Calculated properties

beta-trisilicon tetranitride, Hf_{Si}-V_{N} complex
functional: HSE06
trap level E_t − E_v (−/2−): 4.82 eV
trap depth E_c − E_t (−/2−): 0.96 eV
trap level E_t − E_v (2−/3−): 5.49 eV
trap depth E_c − E_t (2−/3−): 0.28 eV

CdAl4Sb4S in R3m, Sb on S's site
functional: HSE06
trap level E_t − E_v (0/−): 0.05 eV
trap depth E_c − E_t (0/−): 1.29 eV

marcasite-type ruthenium ditelluride in Pnnm, orthorhombic, Sb_{Te}
functional: DD-RSH-CAM
remark: further charges may be stable
trap level E_t − E_v (0/−): 0.01 eV
trap depth E_c − E_t (0/−): 0.94 eV

Mg4ZrN4 in P-1, Co on Zr's site
functional: r²SCAN with HSE06 band edges
trap level E_t − E_v (0/−): 1.64 eV
trap depth E_c − E_t (0/−): 0.77 eV

Cu2B2SeS3 in C2, monoclinic, Se_{B}
functional: HSE06
trap level E_t − E_v (+/0): 0.47 eV
trap depth E_c − E_t (+/0): 2.11 eV
trap level E_t − E_v (0/−): 1.20 eV
trap depth E_c − E_t (0/−): 1.37 eV
trap level E_t − E_v (−/2−): 1.62 eV
trap depth E_c − E_t (−/2−): 0.95 eV

UTm6O12 in R-3, rhombohedral, O_{i}
functional: r²SCAN with HSE06 band edges
remark: 4f levels left out
trap level E_t − E_v (+/0): 0.95 eV
trap depth E_c − E_t (+/0): 2.77 eV
trap level E_t − E_v (0/2−): 1.65 eV
trap depth E_c − E_t (0/2−): 2.07 eV

GaZnAgS3 in Cm, monoclinic, Zn_{Ag}
functional: HSE06
trap level E_t − E_v (+/0): 1.90 eV
trap depth E_c − E_t (+/0): 0.03 eV

SrSi7N10 in Pc, monoclinic, Si_{i}
functional: r²SCAN with HSE06 band edges
trap level E_t − E_v (+/0): 3.59 eV
trap depth E_c − E_t (+/0): 1.74 eV
trap level E_t − E_v (0/2−): 4.31 eV
trap depth E_c − E_t (0/2−): 1.01 eV
trap level E_t − E_v (2−/4−): 4.86 eV
trap depth E_c − E_t (2−/4−): 0.47 eV

tantalum(V) oxide (Ta2O5) in Cm, monoclinic, Ti_{Ta}, crystallographic site 2a located at 0.48, 0, 0.45
functional: HSE06
trap level E_t − E_v (−/2−): 4.10 eV
trap depth E_c − E_t (−/2−): 0.53 eV

MgCu2SiTe4 in I-42m, tetragonal, V_{Te}
functional: HSE06
remark: further charges may be stable
trap level E_t − E_v (2+/+): 0.08 eV
trap depth E_c − E_t (2+/+): 1.48 eV
trap level E_t − E_v (+/0): 0.22 eV
trap depth E_c − E_t (+/0): 1.34 eV

Bi2AgSe3Cl in P21/m, monoclinic, Sr_{Ag}
functional: r²SCAN+rVV10 with HSE06 band edges
trap level E_t − E_v (+/0): 1.10 eV
trap depth E_c − E_t (+/0): 0.00 eV

argutite (germanium oxide), As_{Ge}
functional: PBE0
trap level E_t − E_v (+/−): 4.00 eV

tin(IV) sulfide (SnS2) in R-3m, rhombohedral, N_{S}, 6c (0, 0, 0.14)
functional: r²SCAN+rVV10 with HSE06 band edges
trap level E_t − E_v (2+/+): 0.27 eV
trap depth E_c − E_t (2+/+): 2.00 eV
trap level E_t − E_v (+/0): 0.72 eV
trap depth E_c − E_t (+/0): 1.54 eV
trap level E_t − E_v (0/−): 1.34 eV
trap depth E_c − E_t (0/−): 0.92 eV

SnBe2GeP4 in I-4, tetragonal, Li_{Be}, 2c (0, 0.5, 0.25)
functional: r²SCAN with HSE06 band edges
trap level E_t − E_v (0/−): 0.04 eV
trap depth E_c − E_t (0/−): 1.59 eV

Ac3Si2S8I in C2/c, S vacancy, site 8f at 0.22 0.43 0.41
functional: DD-RSH-CAM
remark: further charges may be stable
trap level E_t − E_v (2+/0): 2.00 eV
trap depth E_c − E_t (2+/0): 2.61 eV
trap level E_t − E_v (0/2−): 4.08 eV
trap depth E_c − E_t (0/2−): 0.53 eV

Sr2Sb2O2Se3 in C2/m, monoclinic, Li_{Sr}
functional: DD-RSH-CAM
remark: By its imaginary polar vibration the perfect crystal would distort at 0 K, and these numbers are for the undistorted form
trap level E_t − E_v (0/−): 0.00 eV
trap depth E_c − E_t (0/−): 1.23 eV

SnZnCuAgTe4 in I-4, tetragonal, Li_{Zn}
functional: HSE06
trap level E_t − E_v (0/−): 0.06 eV
trap depth E_c − E_t (0/−): 0.38 eV

Ti2CaO5 in Pbam, orthorhombic, Ca_{Ti}, Wyck. 4h, x/a = 0.12, y/b = 0.64, z/c = 0.5
functional: HSE06
trap level E_t − E_v (4+/3+): 0.44 eV
trap depth E_c − E_t (4+/3+): 3.85 eV
trap level E_t − E_v (0/2−): 1.33 eV
trap depth E_c − E_t (0/2−): 2.96 eV

TiMgN2 in R-3m, rhombohedral, V_{N}
functional: DD-RSH-CAM
remark: further charges may be stable; By its imaginary polar vibration the perfect crystal would distort at 0 K, and these numbers are for the undistorted form
trap level E_t − E_v (3+/2+): 0.88 eV
trap depth E_c − E_t (3+/2+): 0.53 eV

α-elemental boron in R-3m, rhombohedral, V_{B}, Wyck. 18h, x/a = 0.14, y/b = 0.86, z/c = 0.14
functional: DD-RSH-CAM
trap level E_t − E_v (0/−): 0.53 eV
trap depth E_c − E_t (0/−): 1.61 eV
trap level E_t − E_v (−/2−): 1.60 eV
trap depth E_c − E_t (−/2−): 0.53 eV

ilmenite LN, Nb_{Li}
functional: HSE06
remark: further charges may be stable
trap level E_t − E_v (2−/3−): 4.73 eV
trap depth E_c − E_t (2−/3−): 0.77 eV
trap level E_t − E_v (3−/4−): 4.98 eV
trap depth E_c − E_t (3−/4−): 0.52 eV

In2Te2Se in Cc, monoclinic, Te_{In}, crystallographic site 4a located at 0.05, 0.26, 0.51
functional: r²SCAN+rVV10 with HSE06 band edges
trap level E_t − E_v (2−/3−): 1.66 eV
trap depth E_c − E_t (2−/3−): 0.03 eV

lisiguangite (PtCuBiS3), V_{Cu}
functional: DD-RSH-CAM
trap level E_t − E_v (0/−): 0.01 eV
trap depth E_c − E_t (0/−): 1.33 eV

SrTe3O8 in P42/m, tetragonal, V_{Te}
functional: DD-RSH-CAM
trap level E_t − E_v (−/4−): 2.08 eV
trap depth E_c − E_t (−/4−): 2.46 eV